{"formula": "Sn3SiSSe7", "sg": "P1", "xc": "DFT (PBE)", "energy of mixing from Sn4SSe7 and Si4SSe7 in the C2 structure [meV/atom]": -0.368}
{"formula": "ordered Sn0.25Si0.75S0.25Se1.75", "sg": "P1, no. 1", "xc": "DFT (PBE)", "energy of mixing from Sn4SSe7 and Si4SSe7 in the C2 structure [meV/atom]": -0.859}